{"formula": "V4InAlC2", "sg": "P-6m2", "xc": "PET-OMAD-S (machine-learned potential)", "formation enthalpy [eV atom⁻¹]": -0.50}
{"formula": "BaScCuSe3", "sg": "P2_1/m", "xc": "DFT-r2SCAN", "formation enthalpy [eV atom⁻¹]": -1.72}
{"formula": "MgPdAuZn", "sg": "F-43m", "xc": "DFT-PBEsol", "formation enthalpy [eV atom⁻¹]": -0.53}
{"formula": "Sr2AuAsO6", "sg": "C2/m", "xc": "DFT (LDA)", "remark": "doubtful: it includes the strain energy of another functional's geometry", "formation enthalpy [eV atom⁻¹]": -2.10}